Crystal	Symmetry	System	Method	Remark	E_vac − E_CBM [eV]	experimental value
ordered In0.5Ga0.5S0.5Se0.5	-	freestanding sheet	HSE06@PBE	doubtful	3.91	-
Si-I	-	(111) surface, 15.8 Å film, hydrogen-capped	DFT (PBE)	-	3.83	-
ordered In0.5Ga0.5S	#160	freestanding sheet, 1 layer	rev-vdW-DF2	doubtful	4.85	-
yellow ITl	-	freestanding sheet, 2 layers	HSE06@PBE	-	2.63	ITl (Cmcm): electron affinity 3 eV (p-type)
AlO4ScZn	#160	(11-20) surface, 4.8 Å film	DFT (PBEsol)	-	2.91	-
Al2InSb3	#44	(010) surface, 20.2 Å film	DFT (PBE)	-	4.05	-
In2CTe	R3m	(11-20) surface, 3.9 Å film	DFT (PBE)	-	3.67	-
BiSbTe3	#160	freestanding sheet, 1 layer	r2SCAN+rVV10	doubtful	4.22	-
GeS2	-	freestanding sheet	DFT (PBEsol)	-	4.17	-
SSeSn	#8	freestanding sheet, 2 layers	PBE+D3(BJ)	doubtful	5.33	-
thenardite (Na2O4S)	#70	(010) surface, 11.9 Å film	HSE06@PBE	-	1.49	-
Ba2O4Sn	#139	(001) surface, 6.7 Å film	WC	-	0.64	-
WMoTe4	Cm	sheet, 2 layers	PBE+D3(BJ)	doubtful	3.73	-
zircon-type O4VY	-	(110) surface, 7.5 Å film	LDA+U	-	4.75	-
Ta2O5	Pmmn	(010) surface, 13.1 Å film	DFT (PBE)	-	4.53	Ta2O5 (phase not stated): electron affinity 3.3 eV
AgKS4Sb2	#5	(100) surface, 17.1 Å film	PBE+D4	-	3.73	-